At the HSE level, Fe incorporated on the Si sublattice (Fe_Si) in alpha-quartz silica (P3_221, no. 154) (charge 0, spin 2, about C2 symmetry, nucleus: O with 1 Si at 1.62 Å and 1 Fe at 1.76 Å, 1.76 Å from the atom with the most spin, mean of 2 alike) shows a p-orbital spin population in the atom's PAW sphere of 0.096 electrons.
At the HSE level, an interstitial H atom (H_i) in sapphire (aluminum oxide) (charge 0, spin 1/2, about S6 symmetry, nucleus: O with 4 Al at 1.86 to 1.98 Å and 1 H at 2.03 Å, 2.03 Å from the atom with the most spin, mean of 6 alike) (remark: this charge is never the stable one) shows a p-orbital spin population in the atom's PAW sphere of 0.042 electrons.
At the HSE level, a complex of C incorporated on the O sublattice and a missing O atom (C_O–v_O) in m-hafnia (charge +1, spin 1/2, on the O site with 4 Hf at a mean 2.20 Å and the O site with 3 Hf at a mean 2.08 Å, about C1 symmetry, nucleus: O with 4 Hf at 2.14 to 2.26 Å, 2.59 Å from the atom with the most spin) (remark: this charge is never the stable one) shows a p-orbital spin population in the atom's PAW sphere of 0.047 electrons.
According to HSE, Fe incorporated on the Ti sublattice (Fe_Ti) in rutile titanium dioxide (charge 0, spin 2, about D2h symmetry, nucleus: O with 2 Ti at 1.88 to 1.89 Å and 1 Fe at 2.05 Å, 2.05 Å from the atom with the most spin, mean of 2 alike) has a p-orbital spin population in the atom's PAW sphere of 0.059 electrons.
According to HSE, Sb incorporated on the Si sublattice (Sb_Si) in beta-silicon nitride (charge 0, spin 1/2, about Cs symmetry, nucleus: N with 2 Si at 1.67 to 1.70 Å and 1 Sb at 2.03 Å, 2.03 Å from the atom with the most spin, mean of 2 alike) (remark: this charge is never the stable one) has a p-orbital spin population in the atom's PAW sphere of 0.144 electrons.
At the HSE level, Ge on Si's site in Si2N2O (Cmc21) (charge -1, spin 1/2, about C1 symmetry, nucleus: O with 1 Si at 1.61 Å and 1 Ge at 1.89 Å, 1.89 Å from the atom with the most spin) (remark: this charge is never the stable one) shows a p-orbital spin population in the atom's PAW sphere of 0.138 electrons.
At the HSE level, a missing Zn atom (v_Zn) in monoclinic IGZO (InGaZnO4) (P2/m, no. 10) (Ga and Zn ordered in rows, charge -1, spin 1/2, about Cs symmetry, nucleus: O with 2 Ga at 1.84 Å and 1 Zn at 2.16 Å, 3.06 Å from the atom with the most spin) (remark: this charge is never the stable one) shows a p-orbital spin population in the atom's PAW sphere of 0.026 electrons.
At the HSE level, Ti on Ga's site in wurtzite GaN (P63mc) (charge 0, spin 1/2, about Cs symmetry, nucleus: N with 3 Ga at 1.93 to 1.94 Å and 1 Ti at 2.01 Å, 2.01 Å from the atom with the most spin, mean of 2 alike) shows a p-orbital spin population in the atom's PAW sphere of -0.006 electrons.
At the HSE level, interstitial O in beta-Ga2O3 (C2/m) (charge -1, spin 1/2, about Ci symmetry, nucleus: O with 3 Ga at 1.87 to 1.93 Å and 1 O at 2.13 Å, 2.13 Å from the atom with the most spin, mean of 2 alike) (remark: this charge is never the stable one) shows a p-orbital spin population in the atom's PAW sphere of 0.147 electrons.
At the HSE level, a missing Sr atom (v_Sr) in antiferrodistortive STO (charge -1, spin 1/2, about C1 symmetry, nucleus: Ti with 6 O at 1.85 to 2.08 Å, 2.08 Å from the atom with the most spin, mean of 2 alike) (remark: this charge is never the stable one; some of the distortion may be the host's own) shows a p-orbital spin population in the atom's PAW sphere of -0.003 electrons and a d-orbital spin population in the atom's PAW sphere of -0.022 electrons.
According to HSE, a complex of a missing N atom and an interstitial H atom (v_N–H_i) in wurtzite aluminum nitride (charge -1, spin 1/2, about C1 symmetry, nucleus: N with 4 Al at 1.87 to 1.92 Å, 4.8 Å from the atom with the most spin) has a p-orbital spin population in the atom's PAW sphere of 0.024 electrons.
According to HSE, Cu incorporated on the In sublattice (Cu_In) in bixbyite indium(III) oxide (Ia-3, no. 206) (charge +1, spin 3/2, on the In site with 6 O at a mean 2.18 Å, about C1 symmetry, nucleus: O with 1 Cu at 2.05 Å and 3 In at 2.17 to 2.22 Å, 2.05 Å from the atom with the most spin) (remark: the ground state is unsure) has a p-orbital spin population in the atom's PAW sphere of 0.144 electrons.
At the HSE level, a missing Mg atom (v_Mg) in rock-salt magnesium oxide (charge 0, spin 1, about D4h symmetry, nucleus: O with 6 Mg at 2.08 to 2.15 Å, 2.94 Å from the atom with the most spin, mean of 8 alike) (remark: HSE06, which gave the structure, may spread the hole too far) shows a p-orbital spin population in the atom's PAW sphere of 0.025 electrons.